- FeCoNiPt in P4/mmm: GGA-PBEsol density ρ 12.79 g/cm^3, avg. NN distance rNN 2.503 Å, lattice parameter along the a axis 3.670 Å, lattice parameter c 7.106 Å, ⟨dNN⟩ (Co site, 12-fold coordination) 2.569 Å
- AgInTe2 (silver indium telluride) in No. 160: GGA-PBE density ρ 5.631 g/cm^3, avg. NN distance rNN 2.800 Å, lattice parameter along the a axis 4.662 Å, lattice parameter c 22.46 Å, ⟨dNN⟩ (In site, 4-fold coordination) 2.909 Å [expt.: AgInTe2 (chalcopyrite, I-42d): density 6.12 g/cm³ (X-ray)]
- ordered Cd0.5Zn0.5Se in No. 156: GGA-PBEsol density ρ 5.522 g/cm^3, avg. NN distance rNN 2.494 Å, lattice parameter along the a axis 4.128 Å, lattice parameter c 6.840 Å, ⟨dNN⟩ (Cd site, 4-fold coordination) 2.606 Å
- 2H-copper gallium oxide: GGA-PBEsol density ρ 6.295 g/cm^3, avg. NN distance rNN 1.880 Å, lattice parameter along the a axis 2.969 Å, lattice parameter c 11.42 Å, ⟨dNN⟩ (Ga site, 6-fold coordination) 1.991 Å [expt.: CuGaO2 (R-3m): density 6.034 g/cm³ (X-ray)]
- InAu2As2P in P3m1: GGA-PBEsol density ρ 7.982 g/cm^3, avg. NN distance rNN 2.463 Å, lattice parameter along the a axis 3.992 Å, lattice parameter c 20.79 Å, ⟨dNN⟩ (Au site, 4-fold coordination) 2.459 Å
- Ta2S5 in I4/mmm: GGA-PBE density ρ 3.599 g/cm^3, avg. NN distance rNN 2.333 Å, lattice parameter along the a axis 6.506 Å, lattice parameter c 11.38 Å, shortest Ta–X distance (X any atom) 2.289 Å
- B2AlP2As in No. 156: GGA-PBE density ρ 3.342 g/cm^3, avg. NN distance rNN 2.044 Å, lattice parameter along the a axis 3.484 Å, lattice parameter c 8.768 Å, ⟨dNN⟩ (B site, 4-fold coordination) 2.080 Å
- diamond cubic Si in Fd-3m: GGA-PBEsol density ρ 2.329 g/cm^3, avg. NN distance rNN 2.352 Å, lattice parameter along the a axis 5.431 Å, ⟨dNN⟩ (Si site, 4-fold coordination) 2.352 Å [expt.: density 2.33 g/cm³ (cubic, 298 K), a = 5.431 Å (face-centred cubic)]
- Al2CO (aluminum monoxycarbide) in No. 187: GGA-PBE density ρ 3.175 g/cm^3, avg. NN distance rNN 2.007 Å, lattice parameter along the a axis 3.475 Å, lattice parameter c 4.098 Å, ⟨dNN⟩ (Al site, 4-fold coordination) 2.017 Å [expt.: Al2CO (wurtzite type, P63mc): density 3.09 g/cm³ (X-ray density, x-ray diffraction)]
- GeTi2O6 in No. 21: GGA-PBE density ρ 2.536 g/cm^3, avg. NN distance rNN 1.784 Å, lattice parameter along the a axis 5.702 Å, unit-cell edge length b 9.760 Å, lattice parameter c 6.221 Å, ⟨dNN⟩ (Ti site, 4-fold coordination) 1.818 Å
- Ga3AlNSb3 in P3m1: GGA-PBE density ρ 5.000 g/cm^3, avg. NN distance rNN 2.427 Å, lattice parameter along the a axis 4.149 Å, lattice parameter c 13.71 Å, ⟨dNN⟩ (N site, 4-fold coordination) 2.311 Å
- InAl5Sb6 in P31m: GGA-PBE density ρ 4.354 g/cm^3, avg. NN distance rNN 2.708 Å, lattice parameter along the a axis 7.686 Å, lattice parameter c 7.307 Å, average distance from the Sb site to the atoms in its nearest-neighbour shell 2.720 Å
- Ba2ZrNbO6 in No. 123: GGA-PBE density ρ 6.295 g/cm^3, avg. NN distance rNN 2.242 Å, lattice parameter along the a axis 5.914 Å, lattice parameter c 4.184 Å, ⟨dNN⟩ (Nb site, 6-fold coordination) 2.062 Å
- Cd2SSe in P3m1: GGA-PBE density ρ 4.994 g/cm^3, avg. NN distance rNN 2.608 Å, lattice parameter along the a axis 4.289 Å, lattice parameter c 14.02 Å, ⟨dNN⟩ (Cd site, 4-fold coordination) 2.628 Å
- Li2Sn in No. 225: r²SCAN density ρ 3.171 g/cm^3, avg. NN distance rNN 2.825 Å, lattice parameter along the a axis 6.524 Å, ⟨dNN⟩ (Li site, 4-fold coordination) 2.825 Å
- YOCl in P4/nmm: DFT-LDA density ρ 4.907 g/cm^3, avg. NN distance rNN 2.458 Å, lattice parameter along the a axis 3.828 Å, lattice parameter c 6.485 Å, ⟨dNN⟩ (Y site, 4-fold coordination) 2.212 Å [expt.: a = 3.903, c = 6.597 Å (PbFCl type)]